Within r2SCAN+rVV10, a free-standing HfO2 slab (parent phase: monoclinic P21/c, orientation: (011), cation layers: 8) (37 Å² surface cell, 1 O swapped for NH on each of the top and bottom faces) (remark: not checked against measurements) is found to have a mean QTAIM charge of the cations in cation plane 1 from the surface (top and bottom averaged) of 2.56 e, a mean QTAIM charge of the cations in cation plane 2 from the surface (top and bottom averaged) of 2.63 e, a mean QTAIM charge of the cations in cation plane 3 from the surface (top and bottom averaged) of 2.65 e and a mean QTAIM charge of the cations in cation plane 4 from the surface (top and bottom averaged) of 2.65 e.

the reaction AsH2(SH)(g) + e⁻ → AsH2(g) + SH⁺(g) + 2e⁻ was studied in CCSD(T)//ωB97X-D3(BJ) (remark: not checked against measurements), where its thermodynamic energy threshold E_thr at 0 K equals 12.85 eV.

gaseous VOCl2 (name: dichlorooxovanadium) was studied in r2SCAN-D4//ωB97X-D3(BJ) (remark: not checked against measurements), where its ionisation energy (vertical) equals 9.85 eV, its IE_ad equals 9.56 eV, its EA (vertical) equals 2.24 eV, its AEA equals 2.57 eV and its vertical detachment energy of the anion equals 2.89 eV.

Within LAK + Boltzmann transport with a constant relaxation time, Cu3Au-type Zr3In (after r2SCAN structural relaxation) (remark: the same calculation in r2SCAN missed its lab check on Hall coefficients for a constant mean free path) is found to have a normal Hall coefficient at 295 K (low field, negative for n-type conduction) of 3.12 ×10⁻¹⁰ m³/C.

Within rev-vdW-DF2 with HSE06 band edges, Al_{Zr} in polar orthorhombic zirconia (Δμi = 0 for all elements, relative to the elemental phases) (remark: not checked against measurements) is found to have a formation energy ΔEf with the Fermi level at the center of the bandgap of 3.11 eV and a most stable charge state with the Fermi level at midgap of -1 e.

Within HSE06-D3(BJ)//r2SCAN+rVV10, the reaction O-H* + CoCp2 → O-Co(C5H5)* + CpH (CoCp2 = bis(cyclopentadienyl)cobalt) on amorphous SiO2 with 4.1 OH/nm² (1.45 nm² periodic slab model) (remark: not checked against measurements; one patch of a glass that a learned potential made; other bonds change too; the slab has a lower form) is found to have a reaction energy from the separated reactants to the adsorbed products of -0.59 eV.

Within r2SCAN-D4//ωB97X-D3(BJ), the gas-phase ligand exchange MoO2F2 + SiH2Cl2 → MoH(O)2F + SiHCl2F (remark: not checked against measurements) is found to have an activation enthalpy ΔH‡ at 298 K for the singlet pathway from isolated reactants of 62.3 kJ mol⁻¹.

Within rev-vdW-DF2//r2SCAN+rVV10, the removal of one surface atom as AlF3(g) on AlN(10-10), with one F on each top Al and one H on each top N, after replacing 1.1 N per nm² by 3 F each (0.93 nm² cell) (remark: not checked against measurements; a rebuilt layer, which a real surface needn't reach; an upper bound) is found to have a lowest-energy removal cost among the sites examined, any ligands taken off the surface of 1.60 eV.

Within r2SCAN, an O atom (bonded to 3 Zn; to 4 Zn without the defect; 1.61 Å from the defect) at interstitial H (charge -1; as a hydroxyl; nearest metals Zn at 2.3 Å, Zn at 2.3 Å, Zn at 2.6 Å, Zn at 2.7 Å and Zn at 2.9 Å) in amorphous indium zinc oxide with an atomic In:Zn ratio of 1:5 (remark: not checked against measurements; a learned potential made the glass; it may ionize in a larger cell; metals trap two of the electrons, and in HSE06 such forms are almost never as stable as charge +1; without the cell's charged background, about 0.2 eV higher per unit of positive charge; with the core hole its sign may differ) is found to have an O 1s binding energy shift in the initial-state approximation, relative to the O mean in the pristine film of -0.70 eV and an initial-state ΔBE(O 1s) vs. the same atom without the defect of -0.47 eV.

Within HSE06 on r2SCAN geometries, an O atom (bonded to 1 Ga and 2 Zn; to 1 Ga and 3 Zn without the defect; 3.80 Å from the defect) at interstitial H (charge +1; as a hydroxyl; nearest metals Zn at 2.3 Å, Zn at 2.6 Å, Zn at 2.6 Å, In at 2.7 Å and In at 2.8 Å) in amorphous In-Ga-Zn oxide (In:Ga:Zn = 1:1:2) (remark: such values missed their lab check; a learned potential made the glass) is found to have a ¹⁷O QCC (C_Q) of -4.85 MHz.

Within rev-vdW-DF2, a 5-layer stack of WS2 in AbA CaC BcB AbA BaB stacking (sites lettered from the bottom, anions in capitals) (remark: not checked against measurements) is found to have a separation of the closest atomic planes of layers 1 and 2 (numbered bottom to top) of 3.051 Å, a separation of the closest atomic planes of layers 2 and 3 (numbered bottom to top) of 3.050 Å, a separation of the closest atomic planes of layers 3 and 4 (numbered bottom to top) of 3.050 Å and a separation of the closest atomic planes of layers 4 and 5 (numbered bottom to top) of 3.056 Å.

Within r2SCAN+rVV10, the band of the bend of CH bonded to two C and Hf (the 5th highest in wavenumber of 5 such; 5 modes per cell) at the reacting site after the step N-H* + Hf(MeCp)2Me(OMe) → N-Hf(MeCp)2(OMe)* + CH4 on β-Si3N4(0001) with surface densities of 6.0 nm⁻² for NH2 and 6.0 nm⁻² for NH (slab model with a cell area of 1.5 nm²) (remark: such values missed their lab check in r2SCAN+rVV10; the product may have lower forms) is found to have a lowest harmonic frequency in the band of 786 cm^-1 and a highest harmonic normal-mode frequency within the band of 831 cm^-1.

Within LAK on r2SCAN geometries, an O atom (bonded to 2 In and 1 Ga; 3.16 Å from the defect) at an O vacancy (charge +2; the missing O was bonded to 2 In and 1 Zn; nearest metals In at 2.5 Å, Zn at 2.6 Å, In at 2.7 Å, Ga at 3.3 Å and Ga at 3.6 Å) in low-density amorphous InGaZnO4 (4.75 g/cm³) (remark: such values missed their lab check; a learned potential made the glass; the structure isn't a minimum in HSE06; includes a lasting rearrangement of the glass) is found to have a ¹⁷O QCC (C_Q) of 4.82 MHz.

Within r2SCAN+rVV10, the band of the rock of CH2 bonded to C and S (mixed with the rock of CH3 bonded to C; one mode per cell) at the reacting site after the step EtSH → SEt* + H* (EtSH dissociates at a bond to H) on clean (0001) surface of ruthenium (slab model with a cell area of 1.0 nm²) (remark: such values missed their lab check in r2SCAN+rVV10; the product may have lower forms) is found to have a harmonic normal-mode frequency of 760 cm^-1 and a harmonic frequency ω of the deuterated analog (D for H) of 564 cm^-1.

Tetrakis(tert-butoxo)hafnium adsorbed on a full inhibitor layer of pyridine (bound by pyridine → C5H4N* + ½ H2; 4.7 per nm²), less one molecule per cell, on bare tungsten(110) (1.48 nm² periodic slab model) was studied in r2SCAN+rVV10 (remark: not checked against measurements), where its non-dissociative adsorption energy (negative if bound) equals -1.40 eV.

Within r2SCAN+rVV10, (10-10)-oriented wurtzite ZnO with 6.0 HF/nm² adsorbed on a previously adsorbate-free surface (in-plane supercell area: 1.34 nm2) (remark: a rebuilt layer, which a real surface needn't reach) is found to have a mean Bader charge before modification of surface O bonded to 1 H of the added atoms of -1.24 e, an avg. Bader partial charge, surface O carrying 1 added H, after modification of -1.28 e, a mean d(O–Zn) of intact back bonds, pre-modification, surface O receiving 1 added H of 1.885 Å and an average backbond length to Zn after the modification for surface O bound to 1 of the added H (intact backbonds only) of 2.011 Å.